First-principles data

Formula, Symmetry, Functional, Net magnetic moment [μB/atom]
Mo2Fe6P3, Pmmn, r2SCAN, 1.22
Y2Ni3AuGa4, P-4m2, r2SCAN, 0.05
CeIrGaH, P4/nmm, r2SCAN, 0.22
LiCaCeCl6, P-31c, r²SCAN+U, 0.11
RbSrCrO4, P21/m, r²SCAN+U, 0.14
Rb3La2NpSe6, C2/m, r²SCAN+rVV10, 0.33
Sr2LaNp3N8, Cm, r2SCAN, 0.14
ScMn6Ga2Ge4, P-6m2, r2SCAN, 0.00
Ti5RhSb2, I4/mcm, r2SCAN, 0.00
K2Co(HPO3)2·2H2O, C2/m, r²SCAN+U, 0.00
Tl2CuPdF6, I4/mmm, r2SCAN, 0.00
Cr3Pt12Al, P4/mmm, r2SCAN, 0.55
RbEu2F8, C2/m, r2SCAN, 0.00
Sc3MgN, C2/m, r2SCAN, 0.00
MnPaSbO6, P-31c, r²SCAN+U, 0.00
Cr2Ni3B6, Amm2, r2SCAN, 0.02
CuFeRh4Se8, F-43m, r2SCAN, 0.00
Mg15Fe, P-6m2, r2SCAN, 0.00
Mn3O2F4, P42/mnm, r²SCAN+U, 0.00
PaNiRh2, P4/mmm, r2SCAN, 0.08
La5Cu6, Cmmm, r2SCAN, 0.09
Ag2NiCl4, Cmmm, r²SCAN+U, 0.00
Ti4Pt2Zn5, P2/m, r2SCAN, 0.01
Rb3In3RhO8, R-3m, r2SCAN, 0.07